Computed values

Task: estimate the PET-OMat-S (machine-learned potential) result for a neutral iron antisite on the nickel site (site 1 of 2) in FeCo8Ni3 in P-31m (36-atom cell, chemical potentials of the pure elements).
Answer: defect formation enthalpy ΔHf -0.10 eV

Task: estimate the PET-OMat-S (machine-learned potential) result for boron-site aluminum in W2FeB2 in P4/mbm (on 1 of 12 sublattice sites).
Answer: substitution energy E_sub 2.78 eV

Task: estimate the LDA result for the Ni7GaAs2 (100) surface in I4/mmm (5.4 Å thick film) (remark: doubtful: it includes the strain energy of another functional's geometry).
Answer: E_surf 1.97 J/m^2

Q: What does PBEsol give for Rb2KAg3C6 in C2/m?
A: The polycrystalline longitudinal elastic wave velocity vl is 3.908 km s⁻¹, the speed of sound (shear waves, polycrystal) is 2.114 km s⁻¹ and the elastic Debye temperature θD is 240.1 K.

Task: estimate the r2SCAN result for the Mn3Au4 (110) surface in I4/mmm (4.7 Å thick film) (remark: not the ground state).
Answer: electronic density of states near the Fermi level (within about 0.2 eV) 0.439 states/eV per atom, degree of spin polarisation around EF -27.58 % and largest local magnetic moment (spin contribution) 4.499 Bohr magnetons

Q: What does OFR2 give for tin-site antimony (site 1 of 2) in MoReSn2S8 in P1 (on 1 of 6 sublattice sites)?
A: The electronic density of states near the Fermi level (within about 0.4 eV) is 0.320 states/eV per atom.

Task: estimate the HISS result for the (101) surface of Y2Pd2Ga in P4/mbm (11.5 Å film).
Answer: workfunction 3.14 eV

Q: What does r2SCAN give for Co2GaGe2 in P-3m1?
A: The electronic density of states near the Fermi level (within about 0.4 eV) is 0.388 states/eV per atom.